DFT results

| Compound | Space group | Functional | Result |
|---|---|---|---|
| SrRhSbO$_6$ | #149 | r²SCAN | mean Bader basin volume (Sr) 17.8 Å³; mean Bader basin volume (Rh) 10.3 Å³; mean Bader basin volume (Sb) 9.2 Å³; mean Bader basin volume (O) 15.1 Å³ |
| Y$_2$MgPt$_4$Zn$_3$ | #115 | r²SCAN | mean Bader basin volume (Y) 15.6 Å³; mean Bader basin volume (Mg) 5.8 Å³; mean Bader basin volume (Pt) 26.0 Å³; mean Bader basin volume (Zn) 14.2 Å³ |
| Zr6Sn2C | Fm-3m | r²SCAN | mean Bader basin volume (Zr) 17.8 Å³; mean Bader basin volume (Sn) 31.8 Å³; mean Bader basin volume (C) 14.3 Å³ |
| MoCoSi | P21/m | r²SCAN | mean Bader basin volume (Mo) 14.0 Å³; mean Bader basin volume (Co) 11.4 Å³; mean Bader basin volume (Si) 11.9 Å³ |
| Sr$_3$N$_2$ | #12 | r²SCAN | mean Bader basin volume (Sr) 19.7 Å³; mean Bader basin volume (N) 23.7 Å³ |
| Rb3YNp2S6 | C2/m | r2SCAN+rVV10 | mean Bader basin volume (Rb) 27.6 Å³; mean Bader basin volume (Y) 14.8 Å³; mean Bader basin volume (Np) 21.4 Å³; mean Bader basin volume (S) 32.8 Å³ |
| Mg$_6$InGa$_6$ | #71 | r²SCAN | mean Bader basin volume (Mg) 8.5 Å³; mean Bader basin volume (In) 31.9 Å³; mean Bader basin volume (Ga) 28.9 Å³ |
| CoPt$_4$Cu$_5$ | #2 | r²SCAN | mean Bader basin volume (Co) 10.2 Å³; mean Bader basin volume (Pt) 17.2 Å³; mean Bader basin volume (Cu) 10.5 Å³ |
| CaCu$_4$Ge$_2$ | #166 | r²SCAN | mean Bader basin volume (Ca) 14.3 Å³; mean Bader basin volume (Cu) 13.0 Å³; mean Bader basin volume (Ge) 22.8 Å³ |
| Pd$_6$AgGa | #123 | r²SCAN | mean Bader basin volume (Pd) 15.6 Å³; mean Bader basin volume (Ag) 15.1 Å³; mean Bader basin volume (Ga) 11.7 Å³ |
| Cs2KIrF6 | Fm-3m | r²SCAN | mean Bader basin volume (Cs) 34.0 Å³; mean Bader basin volume (K) 17.6 Å³; mean Bader basin volume (Ir) 13.6 Å³; mean Bader basin volume (F) 14.9 Å³ |
| rhombohedral SnFeNi2O6 | No. 146 | r2SCAN+U | mean Bader basin volume (Ni) 8.2 Å³; mean Bader basin volume (Fe) 7.9 Å³; mean Bader basin volume (Sn) 10.1 Å³; mean Bader basin volume (O) 11.5 Å³ |
| Y$_3$Ni$_2$Ge$_7$ | #65 | r²SCAN | mean Bader basin volume (Y) 15.5 Å³; mean Bader basin volume (Ni) 14.2 Å³; mean Bader basin volume (Ge) 20.7 Å³ |
| Sr$_2$Pd$_6$ZnSi | #12 | r²SCAN | mean Bader basin volume (Sr) 19.2 Å³; mean Bader basin volume (Pd) 22.7 Å³; mean Bader basin volume (Zn) 15.8 Å³; mean Bader basin volume (Si) 12.4 Å³ |
| Au$_{14}$GaGe | #38 | r²SCAN | mean Bader basin volume (Au) 18.0 Å³; mean Bader basin volume (Ga) 13.2 Å³; mean Bader basin volume (Ge) 15.2 Å³ |
| NbAuIn$_2$ | #123 | r²SCAN | mean Bader basin volume (Nb) 17.0 Å³; mean Bader basin volume (Au) 22.9 Å³; mean Bader basin volume (In) 18.7 Å³ |